First-principles data

Crystal & Space group & System & Functional & Remark & Result \\
\hline
Co2Cu2Al(001) slab & No. 139 & 14.2 Å thick layer & PBEsol+DMFT & - & computed band gap 0.00 eV \\
Lu2Ru2O7 & No. 227 & - & HSE06 & - & density of states within about 0.4 eV of the Fermi level 0.009 states/eV per atom; largest spin moment on one atom 1.419 μB \\
CaMnSb2 & P4/nmm & - & optB86b-vdW & not the ground state & magnetic moment 0.76 μB/atom \\
NaHgBiF6 & No. 143 & point defect F_i^{×}, supercell of 27 atoms & mBJ & - & computed widest gap near the Fermi level 4.011 eV; computed gap between filled and empty levels 4.011 eV \\